We ran SCAN+rVV10 on PdFe5Pt (space group Cm) and found that its magnetization M is 2.18 μB per atom.
We ran SOGGA on the (10-10) surface of Fe3In (space group P63/mmc) (9.3 Å film) and found that its magnetization M is 1.83 μB per atom.
We ran PBEsol on a (0001) film of CrCo3 (about 8 Å thick, with Ni for the outermost Co) (remark: doubtful) and found that its magnetization M is 0.33 μB per atom.
We ran HSE06 on a Ga3Mn(100) slab (space group P42/mnm, no. 136) (6.2 Å slab) and found that its magnetization M is 0.82 μB per atom.
We ran r2SCAN on a GeNiO3(11-20) slab (space group R-3, no. 148) (9.9 Å slab) and found that its magnetization M is 0.40 μB per atom.
We ran r2SCAN on a Fe2GaMn(110) slab (space group Fm-3m, no. 225) (7.9 Å slab) (remark: not the ground state) and found that its magnetization M is 1.91 μB per atom.
When CeCsS2 (space group R-3m, no. 166) is calculated with HSE06, the magnetization M is 0.25 μB per atom.
We ran N12 on Co3Rh (space group P4/mmm, no. 123) and found that its magnetization M is 1.35 μB per atom.
When Br6Cu2Mo (space group R-3, no. 148) is calculated with LDA, the magnetization M is 0.22 μB per atom.
When a praseodymium oxytelluride(101) slab (space group I4/mmm, no. 139) (3.8 Å slab) is calculated with PBEsol+SOC, the magnetization M is 0.79 μB per atom.
When a (001) film of AgNiO2 (about 7 Å thick (on the ordered crystal's own axes), with Au for the outermost Ag) is calculated with HSE06, the magnetization M is 0.25 μB per atom.
When AlMn2O6 (space group P-31m, no. 162) is calculated with r2SCAN+rVV10, the magnetization M is 0.56 μB per atom.
We ran r2SCAN on Co4In3Ru (space group P4/mmm, no. 123) and found that its magnetization M is 0.78 μB per atom.
We ran PBEsol on Co4Ga3V (space group I4/mmm, no. 139) and found that its magnetization M is 0.28 μB per atom.
When a CoGa4Ru2Sc(11-20) slab (space group R-3m, no. 166) (4.2 Å slab) is calculated with r2SCAN+rVV10, the magnetization M is 0.23 μB per atom.
We ran HSE12s on the (110) surface of RhCoZnAl (space group F-43m) (8.2 Å film) and found that its magnetization M is 0.41 μB per atom.